amorphous Al2O3 on amorphous InGaZn4O7, O vacancy (charge +2; 2.2 Å into the amorphous InGaZn4O7 from the interface; nearest its centre are Zn at 2.4 Å, Zn at 2.4 Å and Zn at 2.5 Å) in a stack; PBEsol on HSE06 geometries (remark: atoms' shifts narrowly missed their lab check; one small model of the interface); initial-state O 1s binding-energy shift caused by the defect (one atom 3.6 Å from the defect's centre, the 4th highest in value of 4 sorts there): 0.38 eV; initial-state O 1s binding-energy shift caused by the defect (one atom 3.6 Å from the defect's centre, the 3rd highest in value of 4 sorts there): 0.50 eV; initial-state O 1s binding-energy shift caused by the defect (one atom 3.6 Å from the defect's centre, the 2nd highest in value of 4 sorts there): 0.59 eV; initial-state O 1s binding-energy shift caused by the defect (one atom 3.6 Å from the defect's centre, the highest in value of 4 sorts there): 0.71 eV; initial-state Al 2p binding-energy shift caused by the defect (one atom 3.6 Å from the defect's centre): 0.52 eV
amorphous HfO2 on amorphous In3GaZn2O8, O vacancy with added 2 H (charge +2; 0.4 Å into the amorphous In3GaZn2O8 from the interface; nearest its centre are H at 1.3 Å, O at 1.8 Å and Ga at 1.9 Å) in a stack; PBEsol on HSE06 geometries (remark: atoms' shifts narrowly missed their lab check; one small model of the interface); initial-state O 1s binding-energy shift caused by the defect (one atom 3.7 Å from the defect's centre): 0.39 eV; initial-state O 1s binding-energy shift caused by the defect (one atom 3.9 Å from the defect's centre, the lower in value of 2 sorts there): 0.39 eV; initial-state O 1s binding-energy shift caused by the defect (one atom 3.9 Å from the defect's centre, the higher in value of 2 sorts there): 0.45 eV; initial-state Hf 4f binding-energy shift caused by the defect (one atom 3.9 Å from the defect's centre): 0.58 eV; initial-state Zn 2p binding-energy shift caused by the defect (one atom 4.6 Å from the defect's centre): 0.59 eV; initial-state Hf 4f binding-energy shift caused by the defect (one atom 4.7 Å from the defect's centre): 0.36 eV
a-SiO2 on monolayer MoS2, O vacancy (charge 0; 2.7 Å into the amorphous SiO2 from the interface; nearest its centre are Si at 1.4 Å, Si at 1.4 Å and O at 2.3 Å) in a stack; PBEsol on HSE06+D3(BJ) geometries (remark: atoms' shifts narrowly missed their lab check; one small model of the interface); initial-state O 1s binding-energy shift caused by the defect (one atom 4.0 Å from the defect's centre, the higher in value of 2 sorts there): 0.00 eV; initial-state Si 2p binding-energy shift caused by the defect (one atom 4.0 Å from the defect's centre): -0.07 eV; initial-state Si 2p binding-energy shift caused by the defect (one atom 4.1 Å from the defect's centre): -0.07 eV
monoclinic HfO2(001) slab supported on non-crystalline SiO2, O vacancy (charge +2; 0.6 Å into the amorphous SiO2 from the interface; nearest its centre are Hf at 2.1 Å, O at 2.2 Å and O at 2.4 Å) in a stack; PBEsol on HSE06 geometries (remark: atoms' shifts narrowly missed their lab check; one small model of the interface); initial-state O 1s binding-energy shift caused by the defect (one atom 2.9 Å from the defect's centre, the lower in value of 2 sorts there): 0.63 eV; initial-state O 1s binding-energy shift caused by the defect (one atom 2.9 Å from the defect's centre, the higher in value of 2 sorts there): 1.05 eV; initial-state Si 2p binding-energy shift caused by the defect (one atom 2.9 Å from the defect's centre): 0.80 eV; initial-state O 1s binding-energy shift caused by the defect (one atom 3.0 Å from the defect's centre): 0.87 eV; initial-state O 1s binding-energy shift caused by the defect (one atom 3.4 Å from the defect's centre): 0.60 eV; initial-state Hf 4f binding-energy shift caused by the defect (one atom 3.6 Å from the defect's centre): 0.81 eV
a-Al2O3-coated a-SiO2, interstitial H (charge +1; 0.1 Å into the amorphous Al2O3 from the interface; nearest its centre are H at 0.0 Å, O at 1.0 Å and O at 1.5 Å) in a stack; PBEsol on HSE06 geometries (remark: atoms' shifts narrowly missed their lab check; one small model of the interface; includes a wider rearrangement of the stack); initial-state O 1s binding-energy shift caused by the defect (one atom 3.3 Å from the defect's centre): 0.31 eV; initial-state O 1s binding-energy shift caused by the defect (one atom 3.5 Å from the defect's centre, the lower in value of 2 sorts there): 0.14 eV; initial-state O 1s binding-energy shift caused by the defect (one atom 3.5 Å from the defect's centre, the higher in value of 2 sorts there): 0.47 eV; initial-state Si 2p binding-energy shift caused by the defect (one atom 3.5 Å from the defect's centre): 0.03 eV
amorphous HfO2 on monolayer WS2, O dangling bond (backed by three Hf) (charge +1; 1.5 Å into the amorphous HfO2 from the interface; nearest its centre are O at 0.0 Å, O at 1.5 Å and Hf at 2.2 Å) in a stack; PBEsol on HSE06+D3(BJ) geometries (remark: atoms' shifts narrowly missed their lab check; one small model of the interface; the defect has rebonded away from its first site); initial-state O 1s binding-energy shift caused by the defect (one atom 3.6 Å from the defect's centre): 0.33 eV; initial-state O 1s binding-energy shift caused by the defect (one atom 3.7 Å from the defect's centre): 0.22 eV; initial-state O 1s binding-energy shift caused by the defect (one atom 3.8 Å from the defect's centre): 0.22 eV
SiO2 on (001) silicon (model 4), Si dangling bond (backed by three O) with added F (charge 0; 2.6 Å into the amorphous SiO2 from the interface; nearest its centre are F at 0.8 Å, Si at 0.8 Å and O at 2.0 Å) in a stack; PBEsol on HSE06 geometries (remark: atoms' shifts narrowly missed their lab check; one small model of the interface); initial-state O 1s binding-energy shift caused by the defect (one atom 3.5 Å from the defect's centre, the lower in value of 2 sorts there): -0.11 eV; initial-state O 1s binding-energy shift caused by the defect (one atom 3.5 Å from the defect's centre, the higher in value of 2 sorts there): 0.03 eV; initial-state Si 2p binding-energy shift caused by the defect (one atom 3.5 Å from the defect's centre): 0.09 eV; initial-state O 1s binding-energy shift caused by the defect (one atom 3.6 Å from the defect's centre): -0.05 eV; initial-state O 1s binding-energy shift caused by the defect (one atom 3.9 Å from the defect's centre): -0.05 eV; initial-state O 1s binding-energy shift caused by the defect (one atom 4.1 Å from the defect's centre): 0.07 eV
amorphous ZrO2 between TiN(001) electrodes with 5.2 more O per nm², O on N's site (in the electrode's outer plane; nearest its centre are O at 0.0 Å, Ti at 2.0 Å and Ti at 2.2 Å) in a stack; PBEsol on r2SCAN geometries (remark: atoms' shifts narrowly missed their lab check; one small model of the interface); initial-state O 1s binding-energy shift caused by the defect (one atom 2.9 Å from the defect's centre): 0.04 eV; initial-state O 1s binding-energy shift caused by the defect (one atom 3.0 Å from the defect's centre): 0.03 eV; initial-state N 1s binding-energy shift caused by the defect (mean over 4 atoms 3.0 Å from the defect's centre): 0.03 eV
a-HfO2-coated a-InGa3Zn2O8, Ti on Ga's site with added H (charge +2; 2.7 Å into the amorphous InGa3Zn2O8 from the interface; nearest its centre are O at 1.1 Å, H at 1.4 Å and Ti at 1.4 Å) in a stack; PBEsol on HSE06 geometries (remark: atoms' shifts narrowly missed their lab check; one small model of the interface; includes a wider rearrangement of the stack); initial-state O 1s binding-energy shift caused by the defect (one atom 3.4 Å from the defect's centre): 0.33 eV; initial-state In 3d binding-energy shift caused by the defect (one atom 3.4 Å from the defect's centre): 0.12 eV; initial-state O 1s binding-energy shift caused by the defect (one atom 3.5 Å from the defect's centre): -0.01 eV; initial-state Ga 2p binding-energy shift caused by the defect (one atom 3.7 Å from the defect's centre): 0.12 eV; initial-state Zn 2p binding-energy shift caused by the defect (one atom 4.6 Å from the defect's centre): -0.03 eV
Al2O3/cation-terminated In0.5Ga0.5As(001), O vacancy (charge +2; at the interface; nearest its centre are O at 1.5 Å, Ga at 1.9 Å and Al at 1.9 Å) in a stack; PBEsol on HSE06 geometries (remark: atoms' shifts narrowly missed their lab check; one small model of the interface; the alloy is an ordered stand-in); initial-state O 1s binding-energy shift caused by the defect (one atom 1.5 Å from the defect's centre): 1.24 eV; initial-state Ga 2p binding-energy shift caused by the defect (one atom 1.9 Å from the defect's centre): 0.40 eV; initial-state Al 2p binding-energy shift caused by the defect (one atom 1.9 Å from the defect's centre): 0.94 eV; initial-state O 1s binding-energy shift caused by the defect (one atom 2.3 Å from the defect's centre): 1.38 eV; initial-state In 3d binding-energy shift caused by the defect (one atom 3.1 Å from the defect's centre): 0.67 eV; initial-state As 3d binding-energy shift caused by the defect (one atom 3.1 Å from the defect's centre): 0.47 eV
a-ZrO2-coated a-SiO2, O vacancy (charge +2; 0.3 Å into the amorphous ZrO2 from the interface; nearest its centre are O at 1.5 Å, Zr at 2.0 Å and Si at 2.1 Å) in a stack; PBEsol on HSE06 geometries (remark: atoms' shifts narrowly missed their lab check; one small model of the interface; includes a wider rearrangement of the stack; atoms move off their sites); initial-state O 1s binding-energy shift caused by the defect (one atom 2.9 Å from the defect's centre): 0.56 eV; initial-state O 1s binding-energy shift caused by the defect (one atom 3.0 Å from the defect's centre): 0.34 eV; initial-state O 1s binding-energy shift caused by the defect (one atom 3.2 Å from the defect's centre, the lower in value of 2 sorts there): 0.35 eV; initial-state O 1s binding-energy shift caused by the defect (one atom 3.2 Å from the defect's centre, the higher in value of 2 sorts there): 0.47 eV; initial-state Si 2p binding-energy shift caused by the defect (one atom 3.2 Å from the defect's centre): 1.80 eV; initial-state Zr 3d binding-energy shift caused by the defect (one atom 3.4 Å from the defect's centre): 0.26 eV
a-ZrO2-coated a-Al2O3, O vacancy (charge 0; 1.8 Å into the amorphous ZrO2 from the interface; nearest its centre are Zr at 2.1 Å, Zr at 2.2 Å and O at 2.3 Å) in a stack; PBEsol on HSE06 geometries (remark: atoms' shifts narrowly missed their lab check; one small model of the interface); initial-state O 1s binding-energy shift caused by the defect (one atom 2.5 Å from the defect's centre, the higher in value of 2 sorts there): 0.35 eV; initial-state Zr 3d binding-energy shift caused by the defect (one atom 2.7 Å from the defect's centre): -0.30 eV; initial-state O 1s binding-energy shift caused by the defect (one atom 2.7 Å from the defect's centre): 0.01 eV; initial-state O 1s binding-energy shift caused by the defect (one atom 3.0 Å from the defect's centre, the lower in value of 2 sorts there): 0.01 eV; initial-state O 1s binding-energy shift caused by the defect (mean over 2 atoms 3.0 Å from the defect's centre, the higher in value of 2 sorts there): 0.10 eV; initial-state O 1s binding-energy shift caused by the defect (one atom 3.1 Å from the defect's centre): 0.02 eV